Calculated properties

SiO2 (P6422) | HSE06@PBE | theoretical E_g: 7.45 eV [experimental value: SiO2 (amorphous, fused silica): band gap = 9.0 eV (298 K)]